DFT results

When the sublimation Al2(CH2SiMe3)4(OSiMe3)2(s) → Al2(CH2SiMe3)4(OSiMe3)2(g) (CH2SiMe3 has SMILES C[Si](C)(C)[CH2-]) (molecular crystal, space group P-1, 2 formula units per primitive cell, hypothetical packing copied from the In analogue) is calculated with r2SCAN+rVV10//rev-vdW-DF2 (remark: the same calculation in rev-vdW-DF2 missed its lab check on differences between like compounds), the static sublimation energy (no vibrations) is 155.7 kJ/mol and the sublimation enthalpy at 298 K (estimated as the static energy minus 2RT) is 150.8 kJ/mol. We ran r2SCAN-D4//rev-vdW-DF2 on solid SeOF2 (molecular crystal, space group Pca21, 4 formula units per primitive cell) (remark: the same calculation in rev-vdW-DF2 missed its lab check on differences between like compounds; the crystal's bond lengths may be wrong, to judge by measurements) and found that its static sublimation energy (no vibrations) is 71.8 kJ/mol, its sublimation enthalpy at 298 K is 67.1 kJ/mol and its D4 dispersion part of the static sublimation energy is 18.5 kJ/mol. When solid Pr(phen)(S2CNEt2)3 (molecular crystal, sp. gr. P21/c, Z(primitive) = 4) is calculated with r2SCAN-D4//rev-vdW-DF2 (remark: the same calculation in rev-vdW-DF2 missed its lab check on differences between like compounds), the static sublimation energy (no vibrations) is 242.9 kJ/mol, the sublimation enthalpy at 298 K (estimated as the static energy minus 2RT) is 237.9 kJ/mol and the D4 dispersion part of the static sublimation energy is 137.2 kJ/mol. When solid Y(C11H24N3)(C5H5)2 (C11H24N3 has SMILES CC(C)[N-]C(=NC(C)(C)C)NC(C)C) (molecular crystal, space group Pbca, 8 formula units per primitive cell, hypothetical packing copied from the Er analogue) is calculated with r2SCAN+rVV10//rev-vdW-DF2 (remark: the same calculation in rev-vdW-DF2 missed its lab check on differences between like compounds), the static sublimation energy (no vibrations) is 141.8 kJ/mol and the sublimation enthalpy at 298 K (estimated as the static energy minus 2RT) is 136.8 kJ/mol. When solid Ti(C12H21Si)2(NH2) (C12H21Si has SMILES Cc1c(C)c([Si](C)(C)C)[c-](C)c1C) (molecular crystal, sp. gr. P-1, Z(primitive) = 2) is calculated with rev-vdW-DF2 (remark: this method missed its lab check on differences between like compounds; this functional's sublimation energies depend on the pseudopotentials), the static sublimation energy (no vibrations) is 154.1 kJ/mol, the sublimation enthalpy at 298 K (estimated as the static energy minus 2RT) is 149.1 kJ/mol, the energy to separate the crystal into unrelaxed molecules is 162.6 kJ/mol and the energy change of a free molecule on relaxing from its shape in the crystal is -8.5 kJ/mol. When solid Cu(tmeda)(C6F12O3) (C6F12O3 has SMILES [O-]C(OC([O-])(C(F)(F)F)C(F)(F)F)(C(F)(F)F)C(F)(F)F) (P1 molecular crystal, primitive cell of 2 formula units) is calculated with r2SCAN-D4//rev-vdW-DF2 (remark: the same calculation in rev-vdW-DF2 missed its lab check on differences between like compounds), the static sublimation energy (no vibrations) is 140.6 kJ/mol, the sublimation enthalpy at 298 K (estimated as the static energy minus 2RT) is 135.7 kJ/mol and the D4 dispersion part of the static sublimation energy is 62.0 kJ/mol. When solid Bi2(Et)4Te (molecular crystal, space group P43212, 4 formula units per primitive cell) is calculated with rev-vdW-DF2 (remark: this method missed its lab check on differences between like compounds; this functional's sublimation energies depend on the pseudopotentials), the static sublimation energy (no vibrations) is 138.9 kJ/mol, the sublimation enthalpy at 298 K is 135.4 kJ/mol, the energy to separate the crystal into unrelaxed molecules is 167.4 kJ/mol and the energy change of a free molecule on relaxing from its shape in the crystal is -28.4 kJ/mol.